Calculated properties

Calculations on a substitutional vanadium impurity at the tin site in chalcopyrite zinc tin diphosphide (1 out of 8) with r²SCAN yield a substitution energy E_sub of 0.3 eV. Calculations on a substitutional copper impurity at the gold site (Cu_{Au}) in Pt₃Au (space group #221) (1 out of 8) with DFT-LDA (remark: doubtful: it includes the strain energy of another functional's geometry) yield a substitution energy E_sub of -0.6 eV. With r²SCAN, we obtain for a substitutional germanium impurity at the indium site (Ge_{In}) in a sheet of indium(II) sulfide (1 out of 18) a substitution energy E_sub of 1.9 eV. Calculations on manganese at a substitutional site (Mn_{Ni}) in hcp nickel (1 out of 36) with GGA-PBEsol yield a substitution energy E_sub of -0.3 eV.